Task: estimate the r²SCAN result for titanium disilicide (TiSi2) (Cmcm) (C49 structure, axes a < c < b, in shear on (010) along [001], other stresses relaxed).
Answer: ΔV/V_0 at shear strain γ = 18.5% 4.1 %, ΔV/V_0 at shear strain γ = 19.2% 4.4 %, ΔV/V_0 at shear strain γ = 20.1% 4.7 % and ΔV/V_0 at shear strain γ = 21% 5.1 %